LDA on r²SCAN+rVV10 geometries predicts that a short-circuited Pt(111)/wurtzite Al$_{0.67}$Sc$_{0.33}$N(0001)/Pt(111) capacitor (8 cation planes thick, ordered alloy with zigzag chains of the rarer cation, fcc Pt strained to fit the film, abrupt single-domain model, polarized from bottom to top, with one added N atom in the layer of cation plane 3 from the bottom, one per 55 Å², neutral cell) (remark: not checked against measurements) has an energy to add one N relative to N$_{2}$ at 0 K, uncorrected of 2.37 eV.